Calculated properties

With r²SCAN+rVV10, we obtain for SrCd$_3$Br$_8$ (strontium cadmium bromide) in R$\bar{3}$m a minimum cadmium–bromine bond distance d$_{min}$ of 2.79 Å and a minimum strontium–bromine bond distance d$_{min}$ of 2.99 Å. With DFT-r2SCAN, we obtain for intermetallic BaCuSn$_4$ in Cmcm a minimum copper–tin bond distance d$_{min}$ of 2.68 Å, a minimum Sn–Sn interatomic distance of 2.98 Å and a minimum barium–tin bond distance d$_{min}$ of 3.49 Å. Calculations on VRhSb in F-43m with DFT-r2SCAN yield a minimum rhodium–antimony bond distance d$_{min}$ of 2.63 Å and a minimum vanadium–rhodium bond distance d$_{min}$ of 2.63 Å. With DFT-r2SCAN, we obtain for intermetallic Sc$_3$Au$_2$Zn$_2$ in Cmmm a minimum Zn–Zn interatomic distance of 2.41 Å, a minimum gold–zinc bond distance d$_{min}$ of 2.68 Å, a minimum scandium–zinc bond distance d$_{min}$ of 2.83 Å and a minimum scandium–gold bond distance d$_{min}$ of 3.00 Å. Calculations on ZrTiTe3 in Cmc21 with r²SCAN+rVV10 yield a minimum zirconium–tellurium bond distance d$_{min}$ of 2.77 Å and a minimum titanium–tellurium bond distance d$_{min}$ of 2.79 Å. With DFT-r2SCAN, we obtain for Ca$_5$Ge$_2$P$_6$ in Pbam a minimum germanium–phosphorus bond distance d$_{min}$ of 2.31 Å and a minimum calcium–phosphorus bond distance d$_{min}$ of 2.86 Å. With DFT-r2SCAN, we obtain for intermetallic LiLaNiSn in F$\bar{4}$3m a minimum lithium–lanthanum bond distance d$_{min}$ of 2.94 Å and a minimum nickel–tin bond distance d$_{min}$ of 2.94 Å. With DFT-r2SCAN, we obtain for ScHf$_2$Fe$_4$Ge$_4$ (scandium hafnium iron germanide) in Immm a minimum iron–germanium bond distance d$_{min}$ of 2.40 Å, a minimum hafnium–germanium bond distance d$_{min}$ of 2.79 Å and a minimum scandium–germanium bond distance d$_{min}$ of 2.83 Å. Calculations on Li$_2$Sc$_2$ZrSe$_6$ (lithium scandium zirconium selenide) in C2/m with DFT-r2SCAN yield a minimum zirconium–selenium bond distance d$_{min}$ of 2.69 Å, a minimum scandium–selenium bond distance d$_{min}$ of 2.70 Å and a minimum lithium–selenium bond distance d$_{min}$ of 2.77 Å. With DFT-r2SCAN, we obtain for intermetallic ScGa$_2$ in Imma a minimum Ga–Ga interatomic distance of 2.50 Å and a minimum scandium–gallium bond distance d$_{min}$ of 2.93 Å. With DFT-r2SCAN, we obtain for intermetallic Mg$_3$Ti$_3$In$_2$ in Pm a minimum Ti–Ti interatomic distance of 2.89 Å, a minimum titanium–indium bond distance d$_{min}$ of 2.95 Å, a minimum magnesium–titanium bond distance d$_{min}$ of 2.97 Å and a minimum Mg–Mg interatomic distance of 2.98 Å. Calculations on intermetallic VMn$_2$Zn in P4/mmm with DFT-r2SCAN yield a minimum vanadium–manganese bond distance d$_{min}$ of 2.63 Å and a minimum manganese–zinc bond distance d$_{min}$ of 2.65 Å.